Simulation summary

pristine NiAl (110) facet, surface Al atom (bonded to 6 Ni and 4 Al, and to F of the adsorbate; 0.1 Å above the adsorbate-free surface's top heavy atom) beside intact adsorbed SiMe3F, 1.08 nm⁻² coverage
functional: PBEsol ΔSCF on r2SCAN+rVV10 geometries
remark: its lab check passed, but had no case like this; its calibration, in a metal, may not carry over
core-level Al 2p3/2 binding energy (from the Fermi level, calibrated to one measured line): 72.88 eV

pristine AlN (10-10) facet, surface Al atom (bonded to 3 N, and to O of the adsorbate; 0.1 Å above the adsorbate-free surface's top heavy atom) beside the adsorbed product of the step MoO2Cl2 → MoO2Cl* + Cl*, 1.08 nm⁻² coverage
functional: HSE06 ΔSCF on r2SCAN+rVV10 geometries
remark: its lab check passed, but had no case like this; its calibration, in a metal, may not carry over; the product may have lower forms
core-level Al 2p3/2 binding energy (from the vacuum level of the adsorbate-free surface, calibrated to one measured line): 78.25 eV

clean α-Al2O3(0001), surface Al atom (bonded to 3 O, and to F of the adsorbate; 0.7 Å above the adsorbate-free surface's top heavy atom) beside reacted NF3 (split into NO (with O from the slab, with no bond to the surface) and 3 × F (on Al)), 0.73 nm⁻² coverage
functional: PBEsol ΔSCF on r2SCAN+rVV10 geometries
remark: its lab check passed, but had no case like this; its calibration, in a metal, may not carry over; other products may be lower
core-level Al 2p3/2 binding energy (from the vacuum level of the adsorbate-free surface, calibrated to one measured line): 78.79 eV

hydroxylated α-cristobalite SiO2(101) (single silanols, 4.9 OH/nm²), Al atom (in C4H10AlO; bonded to O and C, and to 2 O of the surface) of the adsorbed product of the step O-H* + AlMe2(OiPr) → O-AlMe(OiPr)* + CH4, 0.61 nm⁻² coverage
functional: PBEsol ΔSCF on r2SCAN+rVV10 geometries
remark: its lab check passed, but had no case like this; its calibration, in a metal, may not carry over; the product may have lower forms
core-level Al 2p3/2 binding energy (from the vacuum level of the adsorbate-free surface, calibrated to one measured line): 79.30 eV

pristine RuAl (110) facet, surface Al atom (bonded to 6 Ru and 2 Al, and to O of the adsorbate; 0.1 Å above the adsorbate-free surface's top heavy atom) beside intact adsorbed acetylacetone (enol), 1.00 nm⁻² coverage
functional: r2SCAN ΔSCF on r2SCAN+rVV10 geometries
remark: its lab check passed, but had no case like this; its calibration, in a metal, may not carry over
core-level Al 2p3/2 binding energy (from the Fermi level, calibrated to one measured line): 72.36 eV

Al(111) (clean surface), surface Al atom (bonded to 9 Al, and to Cl of the adsorbate; 0.3 Å above the adsorbate-free surface's top heavy atom) beside intact adsorbed AlMe2Cl, 0.91 nm⁻² coverage
functional: r2SCAN ΔSCF on r2SCAN+rVV10 geometries
remark: its lab check passed, but had no case like this
core-level Al 2p3/2 binding energy (from the Fermi level, calibrated to one measured line): 73.12 eV
core-level Al 2p3/2 binding-energy shift (relative to the substrate's own line): 0.47 eV
initial-state part of the Al 2p3/2 shift (relative to the substrate's own line): 0.51 eV
final-state (screening) part of the Al 2p3/2 shift (relative to the substrate's own line): -0.04 eV